| crystal | case | method | remark | E_slab+ads − E_slab − E_ads,free [eV] |
|---|---|---|---|---|
| Ta(NtBu)(NEt2)3 adsorbed on bare monoclinic ZrO2(-111) | molecular adsorption, coverage 0.56 nm⁻² | rev-vdW-DF2//r²SCAN+rVV10 | not checked against measurements; at best metastable, as a reacted form is lower in r2SCAN+rVV10 | -2.24 |
| SiMe(OMe)3 adsorbed on α-cristobalite SiO2(101) with 4.9 single silanols per nm² | molecular adsorption, coverage 0.61 nm⁻² | RPBE-D3//r²SCAN+rVV10 | the same calculation in r2SCAN+rVV10 missed its lab check | -0.94 |